{"formula": "SiHCl3* → SiCl3* + H* step on Si-terminated TaSi2(10-12) at a CH3 precoverage of 7.9 nm⁻²", "case": "simulation cell of 1.53 nm² in the surface plane", "xc": "harmonic transition-state theory on rev-vdW-DF2", "remark": "this method missed its lab check on clean surfaces' barriers; the surface itself rearranges; the layer has a lower arrangement that the search missed; the barrier may be too low, as DFT didn't follow the whole path; may be too fast, as any rise to the separated fragments isn't counted", "log10 k_f(200 °C) in s⁻¹": 2.6, "log10 k_f(300 °C) in s⁻¹": 4.4, "log10 k_f(400 °C) in s⁻¹": 5.7}
{"formula": "a-InGaO (In:Ga = 1:2)", "case": "In atom (bonded to 6 O at 2.05 to 2.62 Å), quenched, defect-free, sample ID 3", "xc": "HSE06 on r2SCAN geometries", "remark": "such values missed their lab check, which had only other elements; a learned potential made the glass", "quadrupole coupling constant C_Q of ¹¹⁵In [MHz]": 422}
{"formula": "indium nitride (InN)", "case": "Si(In) center, N_defect = 1e20 cm^-3, charge state +1, free-carrier scattering omitted", "xc": "PBEsol (partly with r2SCAN force constants) + T-matrix and Boltzmann transport", "remark": "the same calculation in r2SCAN missed its lab check on dopants that give free carriers; the defect's scattering is probably a little low; the host's gap nearly or wholly closes in this functional", "lattice thermal conductivity perpendicular to the c axis at 300 K [W m⁻¹ K⁻¹]": 57.0, "c-axis lattice thermal conductivity κ_L at 300 K [W m⁻¹ K⁻¹]": 61.0}
{"formula": "transition state of the gas-phase ligand exchange SiH3N(CH3)2 + Si(CH3)3(N(CH3)2) → SiH2(N(CH3)2)2 + SiH(CH3)3", "case": "via the spin-singlet route", "xc": "ωB97X-D3(BJ)", "forming Si–H bond length [Å]": 1.64, "Mayer bond order of the incipient Si···H bond": 0.60}
{"formula": "Si(100) slab with S surface coverage of 10.2 atoms per square nanometre, built from the bare p(2×2) surface with buckled dimers", "case": "reaction H2S(g) → S(surface) + H2(g), lateral cell area of 1.18 nm²", "xc": "RPBE//r2SCAN+rVV10", "remark": "r2SCAN+rVV10 missed its lab check on metals; a rebuilt layer, which a real surface needn't reach", "average reaction energy from zero to this coverage [eV]": -0.98}
{"formula": "Bi_6 on clean Ge(100)-p(2×2) with buckled dimers", "case": "most stable structure located, not reacted with the substrate", "xc": "HSE06+D3(BJ)//r2SCAN+rVV10", "remark": "the same calculation in r2SCAN+rVV10 missed its lab check", "mean adsorption energy per atom relative to free atoms (positive = exothermic) [eV]": 3.20, "fragmentation energy into adsorbed clusters of 4 and 2 atoms [eV]": 0.26}
{"formula": "the reaction CH3CH2OH* → CH3CHOH* + H* on Mo(110) precovered with 2.3 (Cp) per nm²", "case": "1.75 nm² cell", "xc": "rev-vdW-DF2", "remark": "this method missed its lab check on clean surfaces' barriers; any barrier to entering the layer is left out", "transition-state level on the energy profile, with the gas-phase reactant as zero [eV]": 0.02}
{"formula": "a single Ni adatom on bare β-Si3N4(0001)", "xc": "GGA-PBEsol", "remark": "the same calculation in r2SCAN+rVV10 missed its lab check on barriers; functionals disagree on its spin; the surface is metastable, as it has a lower form", "minimum activation energy for surface diffusion by hopping [eV]": 1.774}
{"formula": "gallium arsenide (GaAs)", "case": "nearest-neighbor H(i)–Mg(Ga) pair, energetically preferred configuration in each charge state", "xc": "r²SCAN", "lowest eigenvalue of the elastic dipole tensor in charge state 0 (positive for lattice expansion) [eV]": 5.5, "intermediate eigenvalue of the elastic dipole tensor in charge state 0 (positive for lattice expansion) [eV]": 8.1, "largest eigenvalue of the defect force-dipole tensor at charge 0 (positive when the defect expands the lattice) [eV]": 8.2}
{"formula": "nickel silicide (NiSi)", "sg": "Pnma", "case": "I(i) center, I kicks out one Si and occupies its site, I2 partial pressure of 1 bar, neglecting compound formation", "xc": "RPBE on rescaled r2SCAN geometries", "remark": "not checked against measurements; the lowest interstitial has a host atom off its site, which may take a high barrier to reach; the small cell strains the interstitial, raising its energy", "log10 of the iodine solubility (atoms per host atom) at 100 °C": -93.6, "log10 of the iodine solubility (atoms per host atom) at 400 °C": -54.0, "log10 of the iodine solubility (atoms per host atom) at 800 °C": -35.6}
{"formula": "bare Cu(111)", "case": "reaction NH2* → NH* + H* (ligand's decomposition on a metal; following NH3 → NH2* + H), 0.88 nm² cell", "xc": "transition-state theory on rev-vdW-DF2//r2SCAN+rVV10", "remark": "not checked against measurements", "log10(k/s⁻¹) at 100 °C": -4.0, "log10(k/s⁻¹) at 200 °C": -0.4, "log10(k/s⁻¹) at 300 °C": 1.9, "log10(k/s⁻¹) at 400 °C": 3.6}
{"formula": "a-InGaO (In:Ga = 1:5)", "case": "Ga atom (bonded to 4 O at 1.82 to 1.89 Å) (the 4th highest in coupling of 4 such), quenched, defect-free, sample ID 4", "xc": "r²SCAN", "remark": "such values missed their lab check; a learned potential made the glass", "⁷¹Ga NMR quadrupolar coupling parameter C_Q [MHz]": -11.7, "η (EFG)": 0.14}
{"formula": "gas-phase dissociative ionization e⁻ + OsCp2 → OsCp + Cp⁺ + 2 e⁻", "xc": "CCSD(T)//ωB97X-D3(BJ)", "remark": "not checked against measurements; a structure keeps a stray imaginary mode", "thermodynamic energy threshold E_thr at 0 K [eV]": 15.07}
{"formula": "stepped Si(001)-(2×1) with rebonded SB steps, Cl-terminated except at the reaction site", "case": "reaction H* + H* → H2(g) (recombinative desorption) at two neighbouring rebonded atoms at a step's foot (Si-H and Ge-H), 4.73 nm² slab cell", "xc": "RPBE//r2SCAN+rVV10", "remark": "not checked against measurements", "ΔE_rxn (separated products) [eV]": 1.73, "reaction energy with products still adsorbed [eV]": 1.74, "product desorption energy [eV]": -0.01}
{"formula": "amorphous In-Ga oxide (In:Ga = 1:1)", "case": "In atom (bonded to 5 O; 2.22 Å from the defect) at an O vacancy (charge +2; the missing O was bonded to 4 In; nearest metals In at 2.1 Å, In at 2.2 Å, In at 2.2 Å, In at 2.2 Å and Ga at 3.4 Å)", "xc": "HSE06 on r2SCAN geometries", "remark": "such values missed their lab check, which had only other elements; a learned potential made the glass", "quadrupole coupling constant C_Q of ¹¹⁵In [MHz]": 177}
{"formula": "amorphous InGaZnO4 quenched at 3 K/ps", "case": "O atom (bonded to 2 Ga and 1 Zn at 1.81 to 2.01 Å), quenched, defect-free, sample ID 6", "xc": "r²SCAN", "remark": "such values missed their lab check; a learned potential made the glass", "¹⁷O quadrupolar coupling constant C_Q [MHz]": 5.20, "η (EFG)": 0.36}